SrFe2O4 (P21), couplings: orders-hse06, transition: Néel, kelvin: 300
functional: HSE06 fit to orders, Monte Carlo
remark: classical, and 969 K with the quantum factor
Néel temperature by the fit to orders in HSE06: 692 K

V3O4 (vanadium oxide) (I41md, No. 109), transition: Néel
functional: HSE06 fit to orders, Monte Carlo
Néel temperature by the fit to orders in HSE06: 411 K

Li6Mn2N2OS (Pc, No. 7), transition: Néel
functional: HSE06 fit to orders, Monte Carlo
Néel temperature by the fit to orders in HSE06: 771 K

La2Re3O9 (lanthanum rhenium oxide) (P-3c1, No. 165), transition: Néel
functional: HSE06 fit to orders, Monte Carlo
Néel temperature by the fit to orders in HSE06: 1024 K

Ga2IrO6 (gallium iridium oxide) (P321, No. 150), transition: Néel
functional: HSE06 fit to orders, Monte Carlo
Néel temperature by the fit to orders in HSE06: 95 K

Ni3O4 (nickel oxide) (Cmmm, No. 65), transition: Néel
functional: HSE06 fit to orders, Monte Carlo
Néel temperature by the fit to orders in HSE06: 275 K

Ruddlesden–Popper FFeO3Sr2
functional: HSE06 fit to orders, Monte Carlo
remark: classical, and 431 K with the quantum factor
Néel temperature by the fit to orders in HSE06: 308 K
experimental value: FFeO3Sr2 (K2NiF4 type): Néel temperature 358 K

TlFeTe2 (thallium iron telluride) (Fdd2, No. 43), transition: Néel
functional: HSE06 fit to orders, Monte Carlo
Néel temperature by the fit to orders in HSE06: 766 K